{"compound": "ZrSi3Ge4", "space_group": "P3m1", "method": "PET-OMAD-S (machine-learned potential)", "E_f [eV atom⁻¹]": 0.18}
{"compound": "Au5Ag6Sn3", "space_group": "P3m1", "method": "DFT (PBE)", "remark": "doubtful: it includes the strain energy of another functional's geometry", "E_f [eV atom⁻¹]": 0.13}
{"compound": "NaCsTe", "space_group": "P4/nmm", "method": "PET-OMAD-S (machine-learned potential)", "E_f [eV atom⁻¹]": -0.74}
{"compound": "AuAsP2Se7", "space_group": "C2", "method": "DFT (PBEsol)", "E_f [eV atom⁻¹]": 0.08}